DFT results

Pd diffusion in bulk hcp Ru
functional: RPBE
remark: the same calculation in r2SCAN missed its lab check
activation energy of diffusion, Ea, with any defect formation energy included: 4.62 eV